DFT results

| Crystal | Space group | System | Theory | Remark | Result |
|---|---|---|---|---|---|
| SiTi2 | I4/mcm, No. 140 | - | PBEsol+DMFT | - | maximum long-time d-shell magnetic moment in the paramagnetic phase 0.086 μ_B; highest instantaneous on-site magnetic moment of the d electrons 1.645 μ_B; quasiparticle mass renormalisation 1.172 |
| NiSi3Sr(100) | I4mm, No. 107 | 12.4 Å slab | r2SCAN | - | ⟨d_NN⟩ 2.466 Å; extent of the slab's atomic coordinates along the surface normal 10.70 Å; minimum distance between any two atoms 2.210 Å |
| AsTeU(100) | P4/nmm, No. 129 | 10.2 Å slab | PBEsol | - | magnetic moment per atom 0.62 Bohr magnetons per atom |
| CdZn2SeTe2 | I-4m2 | (100) surface, 6.4 Å film | HSE06 | - | ionisation energy 5.68 eV |
| AlClHgS | P3m1, No. 156 | Tl_{Hg}, 1 of 9 replaced | HSE06+D3(BJ) | - | theoretical widest band gap in the vicinity of the Fermi level 1.498 eV; theoretical HOMO-LUMO energy gap ΔE_HL 0.000 eV |
| RhCo2 | Fd-3m | Pd substituting for Rh, 1 in 8 | PBEsol | - | unit-cell edge length a 6.565 Å; mean distance between the dopant and its 16 nearest neighbours 2.765 Å; change in average atomic volume 0.279 % |
| FeLa2LiO6 | R-3, No. 148 | Rh_{Fe}, 1 of 4 replaced | mBEEF | not the ground state | net spin magnetic moment per cell 11 μ_B; largest local magnetic moment (spin contribution) 2.442 μ_B |
| AsHgS3Tl | Cmce, No. 64 | Cd_{Tl}, 25% Cd doping | r2SCAN+rVV10 | doubtful | net spin magnetic moment per cell 0.111 μ_B; largest local magnetic moment (spin contribution) 0.037 μ_B |
| LuO4V | C2/c, No. 15 | Ru_{Lu}, 1 of 4 replaced | HSE06 | - | unit-cell edge length a 4.929 Å; c-axis length 11.13 Å; mean distance between the dopant and its 8 nearest neighbours 2.335 Å; change in average atomic volume -0.988 % |
| BiLi3O4 | P2/c, No. 13 | neutral V_{O} (5-fold site), vs. pure elements, 32 atoms/cell | vdW-DF-cx | doubtful: it includes the strain energy of another functional's geometry | ΔE_f 2.41 eV |
| AlCuGe | F-43m, No. 216 | - | PBEsol | - | min. optical phonon freq. at Γ (imag. as negative) 194.9 cm^-1 |
| ordered Hf0.5Zr0.5S0.75Se1.25 | P1, No. 1 | neutral V_{S} (site 2 of 3), supercell size: 48 atoms | rVV10 | doubtful: the moment doesn't fit the electron count, so bands are partly filled on this k-mesh | net spin magnetic moment per cell 1.054 μ_B; largest local magnetic moment (spin contribution) 0.189 μ_B |
| ordered Hf0.75Zr1.25Au2In | Amm2, No. 38 | - | r2SCAN | - | formation energy per atom -0.58 eV atom⁻¹ |
| ZrTi7C4 | Pm | neutral C vacancy (site 3 of 3), 36-atom cell | LDA | - | density of states N(E) averaged over approximately E_F ± 0.4 eV 0.749 states/eV per atom |
| AuNi4S8 | F-43m, No. 216 | In_{Au}, 1 of 4 replaced | HSE06 | - | density of states N(E) averaged over approximately E_F ± 0.4 eV 0.408 states/eV per atom |
| CoGaHfRh(110) | F-43m, No. 216 | 8.6 Å slab | MACE-MPA-0 (machine-learned potential) | - | surface energy σ 1.68 J m-2 |
| Al2NbPd9 | P4/mmm, No. 123 | neutral V_{Pd} (site 2 of 4), supercell size: 48 atoms | PBEsol | - | density of states N(E) averaged over approximately E_F ± 0.4 eV 0.454 states/eV per atom |
| CoHfSi | Pnma, No. 62 | W_{Hf}, 1 of 8 replaced | PBEsol | - | substitution energy 1.17 eV |
| ZnO | F-43m | Cd substituting for Zn, 1 in 16 | r2SCAN | - | substitution energy 1.10 eV |
| S4SnTi | P3m1, No. 156 | neutral V_{Sn} (site 1 of 2), supercell size: 36 atoms | r2SCAN0 | doubtful: a hybrid seldom loses a moment, so this one has probably kept a false state from its start | theoretical widest band gap in the vicinity of the Fermi level 0.219 eV; theoretical HOMO-LUMO energy gap ΔE_HL 0.000 eV; net spin magnetic moment per cell 0.000 μ_B; largest local magnetic moment (spin contribution) 0.000 μ_B |
| stannite Cu2SiTe4Zn | - | Se_{Cu}, 1 of 10 replaced | r2SCAN | - | unit-cell edge length a 5.947 Å; c-axis length 12.21 Å; change in average atomic volume 1.587 % |
| P2Zn(010) | Pna21, No. 33 | 7.6 Å slab | r2SCAN+D3(BJ) | - | surface energy σ 1.37 J m-2 |
| Mg5PtRh4(110) | P4/mmm, No. 123 | 8.7 Å slab | r2SCAN+SOC | - | WF 4.31 eV |
| alpha-W | - | Sn_{W}, 1 of 54 replaced | HSE06 | doubtful | density of states N(E) averaged over approximately E_F ± 0.4 eV 0.356 states/eV per atom |
| MgCdHg3O5 | Cm | - | PBEsol | - | density of states N(E) averaged over approximately E_F ± 0.4 eV 0.139 states/eV per atom |
| Pd3S8 | R-3, No. 148 | Se_{S} (4-fold site), 1 of 24 replaced | PBEsol | - | density of states N(E) averaged over approximately E_F ± 0.4 eV 0.498 states/eV per atom |
| ScGaAl | Pnma | (100) surface, 9.9 Å film | r2SCAN | - | density of states N(E) averaged over approximately E_F ± 0.2 eV 0.693 states/eV per atom |
| Cu2O4ScY(11-20) | P-3m1, No. 164 | 5.0 Å slab | optPBE-vdW | - | ionisation energy 4.11 eV |
| HfTiSnS6 | R3 | - | HSE06+D3(BJ) | - | theoretical widest band gap in the vicinity of the Fermi level 0.991 eV; theoretical HOMO-LUMO energy gap ΔE_HL 0.991 eV |
| SrYAgSTe2 | Cmcm | (010) surface, 14.3 Å film | r2SCAN+D3(BJ) | - | EA 2.17 eV |
| B2Ir3(010) | Fdd2, No. 43 | 12.0 Å slab | PBEsol | - | density of states N(E) averaged over approximately E_F ± 0.2 eV 0.643 states/eV per atom |
| ordered La4AlSbSe0.5S1.5 | C2/m, No. 12 | - | r2SCAN | - | calculated density 5.433 g/cm3; ⟨d_NN⟩ 3.072 Å; unit-cell edge length a 15.34 Å; cell parameter along the b axis 8.663 Å; c-axis length 8.950 Å; β (conventional cell) 125.5 ° |